compound, space group, system, theory, result
Ti₄CoCu₃, I4mm, "neutral titanium on the copper site (next to 4 Co, 4 Cu and 6 Ti), 32-atom simulation cell", HSE12s, D(E) averaged from about 0.4 eV below to about 0.4 eV above E_F 0.615 states/eV per atom
Rh₂NiAl, P4/mmm, "neutral nickel on the aluminum site, 32-atom simulation cell", r2SCAN+rVV10, D(E) averaged from about 0.4 eV below to about 0.4 eV above E_F 0.781 states/eV per atom; near-E_F spin polarization -26.58 %; net spin magnetization integrated over the cell 15.95 μB; highest spin magnetic moment among all atomic sites 1.053 μB